Relaxed structures from a DFT study of an In vacancy near the interface of Al2O3 on In0.5Ga0.5As(110)

They can include metastable forms and reference structures, such as a clean host or a free molecule. Learned potentials proposed many of the starting structures, and made any amorphous part.

A periodic cell (Al60As54Ga30H4In23O90, charge -3), relaxed in r2SCAN:
261
Lattice="11.849 0 0 0 12.4576 0 0.4713 -0.3127 30.4117" pbc="T T T"
As 7.31 8.46 0.118
As 1.499 8.369 0.172
Ga 3.042 6.333 0.334
As 7.517 4.395 0.398
As 1.72 0.247 0.631
Ga 8.954 10.184 0.62
Ga 8.84 6.643 0.711
As 7.879 0.145 0.771
Ga 2.632 10.385 0.845
Ga 2.822 2.508 0.851
Ga 8.783 2.466 1.171
H 8.668 0.01 2.051
As 10.434 6.03 2.449
In 0.092 8.197 2.407
In 5.975 8.346 2.402
In 5.862 0.117 2.544
As 4.281 6.348 2.537
In 11.75 0.249 2.564
In 5.953 4.365 2.572
As 4.367 10.434 2.57
As 10.423 10.394 2.579
As 4.401 2.267 2.682
As 10.575 2.605 2.745
As 1.498 4.226 4.278
Ga 9.026 6.331 4.469
As 7.57 8.367 4.524
As 1.644 0.103 4.588
As 7.543 0.094 4.608
Ga 8.97 2.173 4.592
As 7.599 4.267 4.618
Ga 2.959 6.19 4.621
As 1.656 8.334 4.553
Ga 2.963 10.448 4.631
Ga 8.916 10.451 4.567
Ga 2.925 2.277 4.709
In 0.134 4.218 6.495
As 10.316 6.265 6.634
In 5.985 8.347 6.618
In 11.889 8.355 6.604
In 5.98 0.068 6.706
In 11.9 0.074 6.655
As 4.379 2.145 6.74
As 10.318 2.163 6.695
In 5.985 4.224 6.677
As 4.372 6.282 6.681
As 4.386 10.436 6.675
As 10.296 10.448 6.651
As 1.625 4.2 8.713
Ga 3.007 6.268 8.728
Ga 8.98 6.266 8.718
As 7.6 8.341 8.721
As 1.635 8.351 8.714
Ga 3.017 10.42 8.729
Ga 8.952 10.43 8.723
As 1.651 0.045 8.757
As 7.59 0.053 8.79
Ga 3.01 2.139 8.794
Ga 8.973 2.124 8.754
As 7.598 4.193 8.766
In 11.922 0.024 10.843
In 5.996 4.172 10.836
In 11.932 4.174 10.833
As 10.319 6.25 10.846
As 4.403 6.251 10.785
In 6.014 8.313 10.809
In 11.919 8.34 10.814
As 4.427 10.4 10.772
As 10.293 10.411 10.819
In 5.992 0.044 10.871
As 4.381 2.104 10.886
As 10.314 2.105 10.854
Ga 8.864 10.415 12.847
As 1.719 -0.026 12.911
Ga 8.928 2.084 12.91
As 1.73 4.164 12.913
Ga 3.078 6.249 12.852
Ga 8.935 6.225 12.914
As 1.715 8.328 12.868
As 7.552 8.288 12.947
Ga 3.134 10.386 12.859
As 7.522 0.043 13.005
Ga 3.076 2.066 13.001
As 7.541 4.162 12.967
In 11.828 -0.071 14.861
As 10.436 2.103 14.878
In 11.904 8.345 14.896
As 10.238 10.333 14.858
As 4.516 10.432 14.918
In 12.009 4.159 14.996
As 4.321 6.223 14.992
As 10.372 6.213 14.956
In 5.932 4.138 15.076
In 5.978 8.272 15.079
As 4.402 2.028 15.161
In 6.21 0.032 15.345
Ga 2.553 6.438 16.733
Ga 2.912 10.259 16.753
As 7.872 3.954 16.904
As 1.545 -0.115 16.953
Ga 2.756 2 17.04
Ga 9.004 6.126 17.01
Ga 8.942 10.328 16.961
Ga 9.465 1.901 17.133
As 1.273 8.438 17.138
As 7.572 8.174 17.217
As 1.428 4.222 17.311
As 7.844 0.057 17.454
H 3.804 10.256 18.057
H 7.133 4.002 18.217
O 3.558 6.611 18.35
O 10.624 2.717 18.444
O 10.3 9.954 18.372
O 9.983 5.527 18.844
O 3.376 1.45 18.872
Al 11.255 4.301 18.978
O 10.46 0.366 19.141
O 5.054 4.065 19.125
Al 11.069 11.283 19.23
Al 2.11 0.102 19.324
Al 3.855 5.268 19.432
O 5.224 8.978 19.524
O 5.906 11.755 19.513
Al 3.894 7.837 19.579
Al 7.068 8.505 19.708
Al 9.779 9.074 19.827
O 0.858 11.101 19.756
O 8.772 7.659 19.85
Al 11.078 1.745 20.012
Al 4.107 2.634 19.965
O 8.047 9.95 19.993
O 2.863 4.031 20.221
Al 4.877 10.613 20.185
O 1.076 1.334 20.254
O 6.014 2.251 20.331
Al 9.061 6.027 20.282
O 3.214 11.283 20.31
Al 6.309 3.976 20.4
O 2.361 8.389 20.376
Al 6.342 0.558 20.538
O 7.418 5.356 20.54
O 0.903 5.755 20.483
O 4.587 6.502 20.515
O 11.068 3.588 20.671
Al 1.949 10.113 20.67
O 11.282 8.451 20.767
O 10.233 10.684 20.882
Al 0.877 7.406 20.989
O 8.02 0.383 21.123
Al 8.501 11.145 21.152
Al 1.779 4.603 21.495
O 6.786 7.919 21.454
O 3.648 2.055 21.644
Al 5.985 6.305 21.617
O 10.467 1.203 21.729
Al 1.928 1.755 21.749
O 5.496 4.484 21.892
O 9.959 5.914 21.866
O 5.209 10.129 21.921
O 5.366 0.304 21.965
Al 11.246 9.853 22.12
Al 10.424 4.176 22.227
O 1.186 9.824 22.229
Al 8.677 1.468 22.365
O 1.25 3.181 22.483
O 8.936 3.264 22.618
Al 6.609 9.266 22.618
O 7.93 10.497 22.681
O 1.403 0.437 22.798
O 2.727 5.379 22.764
O 0.655 7.066 22.789
Al 5.044 1.863 22.898
Al 11.465 0.41 22.958
Al 4.796 11.493 23.031
Al 10.72 7.109 23.065
O 6.854 2.063 23.195
O 5.244 6.535 23.185
O 10.428 8.829 23.309
Al 4.435 4.93 23.387
O 11.081 11.227 23.381
O 3.167 11.008 23.568
O 11.318 4.326 23.74
Al 2.03 9.688 23.825
O 8.951 0.47 23.867
O 2.951 8.168 23.936
O 4.483 3.269 24.048
Al 7.698 3.389 23.997
Al 2.044 6.569 23.954
O 4.308 0.665 24.158
O 6.211 8.63 24.21
O 6.123 11.406 24.196
Al 2.485 0.214 24.276
O 11.339 1.575 24.28
Al 0.7 2.92 24.309
Al 7.885 11.498 24.334
Al 4.588 7.581 24.429
O 10.199 6.564 24.641
O 6.862 4.687 24.684
Al 10.751 10.06 24.718
O 2.189 1.983 24.788
O 3.691 5.931 24.929
O 0.663 9.52 24.96
Al 9.802 1.46 25.088
O 8.954 10.293 25.118
O 8.818 2.905 25.329
Al 11.352 5.182 25.318
O 0.985 6.287 25.411
Al 5.549 0.064 25.502
Al 3.717 2.559 25.49
O 1.959 11.883 25.705
O 0.412 3.693 25.923
Al 6.603 8.353 25.916
O 7.341 0.065 25.964
O 7.577 6.869 26.106
Al 9.331 6.878 26.143
O 4.905 7.997 26.172
Al 6.847 5.201 26.336
O 4.853 1.502 26.444
O 4.738 11.212 26.445
O 3.066 3.823 26.634
Al 3.827 5.446 26.642
O 10.877 10.387 26.608
O 10.066 1.363 26.792
O 10.203 5.469 26.759
Al 0.801 9.775 26.776
O 2.595 9.535 26.892
Al 8.949 9.982 26.878
Al 3.021 11.291 26.916
O 7.123 9.663 26.97
Al 8.932 2.916 27.163
O 5.396 5.303 27.178
Al 1.224 6.698 27.151
O 9.516 8.273 27.204
O 2.938 6.794 27.445
Al 1.496 3.589 27.474
O 7.69 4.154 27.501
O 12.165 8.135 27.548
Al 3.787 8.388 27.525
Al 7.76 0.163 27.696
Al 5.738 10.506 27.774
O 1.033 1.907 27.937
O 0.701 5.209 27.952
O 9.013 11.4 27.965
Al 11.14 1.77 28.118
O 0.895 11.104 28.053
O 3.203 0.107 28.182
Al 4.794 0.971 28.184
O 7.94 1.822 28.2
O 10.347 3.359 28.343
Al 10.832 5.076 28.381
Al 10.873 11.214 28.356
O 6.157 12.135 28.39
Al 10.699 8.133 28.594
O 4.722 9.392 28.575
Al 1.412 0.242 28.773
Al 6.841 3.148 28.834
O 11.264 0.337 29.076
O 5.343 2.331 29.072
O 10.447 6.515 29.319
O 10.567 9.722 29.369
H 4.708 6.325 29.763
As 2.172 3.968 30.221

A periodic cell (Al60As54Ga30H4In23O90, net moment 1 μB), relaxed in r2SCAN:
261
Lattice="11.849 0 0 0 12.4576 0 0.4713 -0.3127 30.4117" pbc="T T T"
As 7.348 8.485 0.081
As 1.516 8.257 0.248
As 7.538 4.405 0.389
Ga 9.002 10.2 0.594
As 1.677 0.167 0.654
Ga 8.85 6.654 0.689
As 7.946 0.134 0.764
Ga 2.788 6.125 0.856
Ga 2.661 10.29 0.88
Ga 8.778 2.48 1.197
Ga 2.689 2.279 1.413
As 1.273 4.26 1.825
H 8.755 0.021 2.035
In 6.107 8.392 2.4
As 10.38 6.048 2.477
In 0.066 8.191 2.455
In 11.708 0.201 2.609
In 6.028 4.315 2.595
As 4.471 6.374 2.611
As 4.383 10.369 2.602
As 10.407 10.359 2.612
In 5.992 12.402 2.57
As 4.624 2.113 2.788
As 10.513 2.542 2.84
As 1.797 4.209 4.301
Ga 8.99 6.298 4.501
As 1.648 0.047 4.602
Ga 3.131 6.303 4.646
As 1.665 8.303 4.572
As 7.579 8.337 4.576
Ga 8.959 10.38 4.64
As 7.567 -0.031 4.679
Ga 3.095 2.088 4.731
Ga 8.915 2.063 4.654
As 7.62 4.201 4.664
Ga 2.983 10.401 4.671
In 11.871 4.131 6.392
As 10.306 6.22 6.623
In 11.923 8.275 6.645
In 5.976 -0.029 6.749
In 11.923 -0.011 6.695
As 10.3 2.043 6.722
In 6.003 4.155 6.708
As 4.397 6.217 6.744
In 5.985 8.301 6.658
As 4.365 10.366 6.728
As 10.335 10.359 6.696
As 4.404 2.073 6.801
As 1.583 4.102 8.611
Ga 8.974 6.167 8.735
As 7.601 8.247 8.738
Ga 8.955 10.335 8.747
As 1.643 -0.049 8.795
As 7.595 -0.043 8.815
Ga 8.967 2.034 8.817
Ga 2.973 2.05 8.811
As 7.597 4.098 8.799
Ga 2.975 6.164 8.752
As 1.634 8.253 8.751
Ga 3.001 10.325 8.788
In 11.905 4.063 10.784
As 4.383 6.117 10.787
As 10.295 6.135 10.848
In 5.988 8.19 10.813
In 11.888 8.224 10.823
As 4.413 10.282 10.823
As 10.28 10.305 10.835
In 5.959 -0.061 10.869
In 11.9 -0.084 10.872
As 4.352 2.002 10.879
As 10.292 1.99 10.932
In 5.984 4.048 10.866
Ga 8.823 10.292 12.834
As 1.667 4.037 12.896
Ga 3.062 6.099 12.853
Ga 8.891 6.078 12.906
As 1.697 8.178 12.855
As 7.534 8.162 12.937
Ga 3.092 10.24 12.902
As 1.722 12.312 12.916
As 7.472 -0.089 13.017
Ga 3.039 1.973 12.982
Ga 8.89 1.953 13.006
As 7.508 4.023 13.01
In 11.81 8.147 14.799
As 10.242 10.215 14.802
As 10.296 6.034 14.936
In 11.865 12.247 14.877
As 10.402 1.911 15.025
In 11.964 4.016 15.019
As 4.325 6.096 14.977
As 4.404 10.203 15.02
As 4.357 1.966 15.143
In 5.995 8.124 15.078
In 5.98 -0.126 15.239
In 5.966 4.024 15.167
Ga 2.535 6.353 16.672
Ga 2.702 9.961 16.789
Ga 8.972 10.094 16.89
Ga 2.744 1.964 17.028
As 7.921 3.77 17.008
As 1.587 12.22 16.98
As 7.877 -0.147 17.13
Ga 9.022 5.979 17.057
As 1.035 8.2 17.091
As 7.575 8.027 17.223
As 1.447 4.175 17.285
Ga 9.658 1.759 17.408
O 3.55 6.689 18.248
H 3.486 9.561 18.185
H 7.172 3.89 18.314
O 10.323 10.034 18.327
O 10.748 2.87 18.513
O 3.376 1.514 18.859
O 10.007 5.593 18.853
O 10.464 0.525 18.967
O 5.041 4.168 19.066
Al 11.387 4.484 19.095
Al 11.082 11.402 19.14
Al 2.135 0.156 19.32
Al 3.879 5.409 19.391
Al 3.891 8.03 19.374
O 5.941 11.903 19.436
O 5.312 9.111 19.477
Al 7.096 8.587 19.689
O 8.802 7.768 19.826
Al 9.803 9.181 19.8
O 0.838 11.205 19.783
Al 4.097 2.756 19.911
O 8.063 10.055 19.944
Al 11.129 1.867 20.019
O 1.09 1.4 20.233
O 2.858 4.167 20.169
Al 4.953 10.723 20.155
O 3.246 11.307 20.207
O 6.011 2.358 20.294
Al 6.306 4.087 20.333
Al 9.045 6.131 20.253
O 2.329 8.43 20.3
O 0.786 5.78 20.381
O 4.602 6.691 20.398
Al 6.33 0.675 20.528
O 7.406 5.466 20.487
Al 1.959 10.156 20.611
O 11.109 3.669 20.731
O 11.291 8.555 20.731
O 10.247 10.814 20.822
Al 0.857 7.461 20.901
O 8.018 0.475 21.074
Al 8.506 11.233 21.126
Al 1.751 4.685 21.442
O 6.818 8.014 21.432
Al 5.953 6.432 21.541
O 3.661 2.163 21.591
O 10.468 1.24 21.654
Al 1.957 1.83 21.717
O 5.455 4.607 21.804
O 9.927 6.019 21.838
O 5.338 0.385 21.93
O 5.239 10.233 21.89
Al 11.274 9.963 22.067
Al 10.381 4.293 22.208
O 1.216 9.915 22.192
Al 8.677 1.547 22.331
O 1.286 3.256 22.444
O 8.936 3.336 22.603
Al 6.628 9.35 22.592
O 2.706 5.484 22.693
O 0.647 7.125 22.717
O 7.942 10.59 22.657
O 1.424 0.531 22.78
Al 11.479 0.489 22.903
Al 5.039 1.96 22.856
Al 10.712 7.217 23.008
Al 4.8 11.573 23.012
O 5.227 6.635 23.122
O 6.846 2.144 23.155
Al 4.418 5.029 23.31
O 10.448 8.936 23.259
O 11.102 11.317 23.346
O 3.178 11.101 23.575
O 11.338 4.449 23.662
O 8.952 0.556 23.836
Al 2.04 9.772 23.788
Al 2.039 6.657 23.906
O 2.948 8.248 23.908
O 4.48 3.371 23.992
Al 7.69 3.46 23.978
O 4.299 0.789 24.146
O 11.328 1.677 24.2
Al 0.689 3.01 24.196
O 6.22 8.718 24.182
O 6.126 11.509 24.175
Al 2.484 0.309 24.269
Al 7.894 11.582 24.316
Al 4.593 7.667 24.382
O 10.198 6.672 24.598
O 6.867 4.763 24.669
Al 10.769 10.145 24.679
O 2.169 2.097 24.79
O 3.69 6.002 24.878
O 0.677 9.603 24.932
Al 9.815 1.544 25.053
O 8.978 10.383 25.1
Al 11.335 5.302 25.229
O 8.818 2.978 25.31
Al 3.748 2.624 25.43
O 1.002 6.336 25.396
Al 5.557 0.149 25.489
O 1.956 12.011 25.712
O 12.176 3.759 25.808
Al 6.615 8.429 25.885
O 7.353 0.134 25.952
O 7.595 6.946 26.09
Al 9.348 6.971 26.12
O 4.917 8.056 26.13
Al 6.858 5.279 26.32
O 4.869 1.588 26.427
O 4.734 11.306 26.442
O 3.074 3.896 26.609
Al 3.85 5.528 26.588
O 10.903 10.445 26.601
O 10.283 5.589 26.73
O 10.116 1.457 26.759
Al 0.815 9.818 26.753
O 2.607 9.613 26.852
O 7.132 9.74 26.946
Al 8.964 10.059 26.858
Al 3.01 11.379 26.909
Al 8.935 2.981 27.139
Al 1.426 3.623 27.172
O 5.405 5.375 27.169
Al 1.25 6.712 27.155
O 9.532 8.348 27.201
O 2.962 6.857 27.425
O 7.707 4.232 27.489
O 12.198 8.164 27.544
Al 3.796 8.462 27.464
Al 7.767 0.223 27.684
Al 5.739 10.577 27.755
O 1.07 2.111 28.036
O 0.799 5.153 27.981
O 0.937 11.159 28.043
O 9.041 11.475 27.955
Al 11.161 1.865 28.107
O 3.2 0.206 28.187
Al 4.806 1.052 28.167
O 7.946 1.888 28.176
O 10.35 3.44 28.325
Al 10.878 5.134 28.34
Al 10.905 11.273 28.329
O 6.163 -0.252 28.383
O 4.728 9.44 28.544
Al 10.722 8.185 28.576
Al 1.43 0.308 28.771
Al 6.837 3.214 28.801
O 11.329 0.414 29.029
O 5.319 2.437 29.038
O 10.507 6.555 29.305
O 10.616 9.778 29.36
H 3.853 5.243 29.932

A periodic cell (Al60As54Ga30H4In23O90, charge -1), relaxed in r2SCAN:
261
Lattice="11.849 0 0 0 12.4576 0 0.4713 -0.3127 30.4117" pbc="T T T"
As 7.355 8.483 0.077
As 1.528 8.283 0.239
As 7.524 4.404 0.373
Ga 9.011 10.188 0.594
As 7.961 0.137 0.747
As 1.691 0.191 0.652
Ga 8.852 6.64 0.678
Ga 2.817 6.164 0.842
Ga 2.676 10.315 0.866
Ga 8.777 2.485 1.169
Ga 2.711 2.316 1.382
As 1.3 4.303 1.798
H 8.778 0.033 2.013
In 0.078 8.217 2.447
In 6.124 8.427 2.399
As 10.391 6.073 2.471
In 6.01 -0.017 2.555
In 11.72 0.236 2.599
In 6.036 4.351 2.588
As 4.486 6.415 2.605
As 4.402 10.407 2.578
As 10.424 10.388 2.6
As 4.636 2.149 2.771
As 10.525 2.58 2.788
As 1.812 4.262 4.279
Ga 9.008 6.351 4.493
As 1.664 0.1 4.585
Ga 8.936 2.124 4.615
As 7.636 4.258 4.644
Ga 3.145 6.357 4.637
As 1.677 8.355 4.56
As 7.601 8.394 4.566
Ga 8.98 10.437 4.631
Ga 2.999 10.454 4.645
As 7.587 0.028 4.658
Ga 3.109 2.143 4.715
In 11.897 4.208 6.383
As 10.327 6.294 6.609
In 11.942 8.351 6.642
In 6 0.045 6.734
In 11.946 0.064 6.684
As 10.324 2.12 6.67
In 6.019 4.23 6.691
As 4.417 6.294 6.727
In 6.008 8.375 6.65
As 4.386 10.44 6.691
As 10.356 10.436 6.683
As 4.423 2.145 6.781
As 1.617 4.197 8.588
Ga 3 6.264 8.741
Ga 8.998 6.261 8.727
As 1.654 8.349 8.743
As 7.627 8.341 8.723
Ga 8.979 10.432 8.742
As 1.668 0.043 8.775
As 7.616 0.053 8.793
Ga 3.003 2.14 8.805
Ga 8.991 2.129 8.76
As 7.617 4.193 8.769
Ga 3.027 10.418 8.754
As 10.324 2.107 10.839
In 6.003 4.17 10.841
In 11.939 4.174 10.764
As 4.405 6.241 10.771
As 10.328 6.248 10.833
In 6.018 8.305 10.805
In 11.918 8.342 10.834
As 4.443 10.398 10.771
As 10.3 10.411 10.827
In 5.995 0.049 10.869
In 11.922 0.024 10.855
As 4.381 2.11 10.871
Ga 3.072 6.246 12.84
Ga 8.851 10.416 12.845
As 1.722 -0.027 12.903
Ga 8.923 2.089 12.897
As 1.723 4.164 12.856
Ga 8.932 6.222 12.905
As 1.72 8.329 12.866
As 7.55 8.284 12.934
Ga 3.133 10.387 12.856
As 7.519 0.049 12.994
Ga 3.068 2.069 12.989
As 7.539 4.163 12.961
In 11.816 -0.073 14.845
As 10.432 2.103 14.846
As 10.23 10.332 14.844
As 10.369 6.215 14.931
In 11.895 8.348 14.887
As 4.511 10.431 14.905
In 12.001 4.161 14.953
As 4.308 6.223 14.973
As 4.388 2.031 15.139
In 5.915 4.139 15.066
In 5.966 8.27 15.063
In 6.194 0.034 15.334
Ga 2.537 6.448 16.713
Ga 2.902 10.264 16.737
As 1.535 -0.11 16.925
As 7.858 3.953 16.873
Ga 8.928 10.327 16.945
Ga 2.739 2.007 17.017
Ga 8.986 6.128 16.977
Ga 9.436 1.895 17.09
As 1.261 8.447 17.128
As 7.557 8.178 17.191
As 1.412 4.228 17.274
As 7.827 0.052 17.434
H 3.79 10.272 18.045
H 7.132 3.999 18.193
O 3.553 6.62 18.322
O 10.603 2.703 18.39
O 10.286 9.954 18.356
O 3.362 1.458 18.848
O 9.959 5.532 18.791
Al 11.216 4.289 18.909
O 10.432 0.363 19.119
O 5.053 4.069 19.098
Al 11.057 11.287 19.203
Al 2.098 0.104 19.291
Al 3.856 5.277 19.398
O 5.213 8.988 19.509
O 5.899 11.763 19.517
Al 3.884 7.845 19.555
Al 7.056 8.519 19.68
O 0.846 11.103 19.728
O 8.758 7.672 19.808
Al 9.765 9.086 19.817
Al 4.101 2.643 19.935
Al 11.056 1.747 19.973
O 8.037 9.959 19.988
O 1.056 1.329 20.22
O 2.861 4.044 20.189
Al 9.041 6.041 20.229
Al 4.862 10.619 20.172
O 5.999 2.258 20.327
O 3.202 11.297 20.298
Al 6.302 3.983 20.377
O 2.354 8.401 20.359
Al 6.323 0.567 20.543
O 7.405 5.366 20.506
O 0.904 5.779 20.477
O 4.578 6.509 20.49
O 11.034 3.598 20.61
Al 1.94 10.123 20.642
O 11.261 8.453 20.778
O 10.224 10.696 20.87
Al 0.875 7.424 20.981
O 8.003 0.396 21.119
Al 8.491 11.161 21.139
O 6.783 7.929 21.43
Al 1.782 4.62 21.46
O 3.641 2.071 21.62
Al 5.98 6.317 21.587
O 10.451 1.218 21.699
Al 1.925 1.756 21.698
O 9.936 5.942 21.815
O 5.494 4.498 21.872
O 5.189 10.134 21.917
O 5.345 0.315 21.974
Al 11.241 9.872 22.105
Al 10.393 4.205 22.155
O 1.184 9.843 22.21
Al 8.668 1.485 22.348
O 1.239 3.184 22.419
O 8.924 3.285 22.598
Al 6.604 9.272 22.591
O 7.913 10.516 22.674
O 1.399 0.469 22.787
O 2.712 5.38 22.758
O 0.644 7.09 22.79
Al 11.455 0.425 22.918
Al 5.036 1.886 22.876
Al 10.698 7.141 23.005
Al 4.782 11.494 23.025
O 6.842 2.081 23.188
O 5.235 6.553 23.156
O 10.423 8.856 23.305
Al 4.429 4.949 23.355
O 11.083 11.248 23.367
O 11.319 4.376 23.644
O 3.153 11.038 23.596
Al 2.026 9.699 23.8
O 8.937 0.489 23.858
Al 2.037 6.581 23.938
O 2.946 8.179 23.926
O 4.481 3.296 24.026
Al 7.688 3.412 23.978
O 4.279 0.729 24.181
O 11.321 1.6 24.231
Al 0.668 2.945 24.185
O 6.213 8.647 24.193
O 6.101 11.434 24.2
Al 2.462 0.25 24.273
Al 7.872 11.514 24.319
Al 4.59 7.597 24.403
O 10.169 6.585 24.592
O 6.86 4.708 24.683
Al 10.754 10.084 24.701
O 2.149 2.045 24.791
O 3.695 5.944 24.917
O 0.669 9.546 24.952
Al 9.799 1.481 25.066
O 8.961 10.325 25.118
Al 11.314 5.232 25.218
O 8.816 2.926 25.316
Al 3.733 2.544 25.443
O 0.988 6.261 25.416
Al 5.54 0.088 25.502
O 1.944 11.968 25.731
O 12.153 3.697 25.802
Al 6.606 8.377 25.898
O 7.334 0.074 25.968
O 7.582 6.892 26.107
Al 9.337 6.91 26.118
O 4.91 8.003 26.152
Al 6.845 5.225 26.331
O 4.862 1.529 26.452
O 4.723 11.248 26.465
O 3.061 3.829 26.625
Al 3.841 5.459 26.62
O 10.894 10.393 26.615
O 10.274 5.534 26.735
O 10.09 1.396 26.776
Al 0.81 9.764 26.766
O 2.6 9.56 26.869
Al 8.948 10.005 26.872
Al 2.999 11.327 26.92
O 7.12 9.683 26.967
Al 8.92 2.926 27.143
Al 1.405 3.564 27.162
O 5.399 5.306 27.198
Al 1.237 6.649 27.165
O 9.526 8.293 27.197
O 2.95 6.798 27.444
O 7.702 4.183 27.494
Al 3.785 8.406 27.483
O 12.192 8.107 27.552
Al 7.754 0.171 27.695
Al 5.728 10.522 27.775
O 1.052 2.055 28.032
O 0.787 5.089 27.99
O 9.029 11.422 27.966
Al 11.144 1.81 28.113
O 0.931 11.109 28.055
O 3.192 0.154 28.197
Al 4.799 0.997 28.186
O 7.923 1.84 28.184
O 10.335 3.385 28.333
Al 10.865 5.078 28.343
Al 10.897 11.224 28.331
O 6.153 12.15 28.407
Al 10.712 8.136 28.574
O 4.718 9.384 28.566
Al 1.421 0.265 28.771
Al 6.818 3.174 28.802
O 11.319 0.361 29.036
O 5.306 2.386 29.061
O 10.501 6.506 29.306
O 10.615 9.729 29.359
H 3.903 5.291 29.923
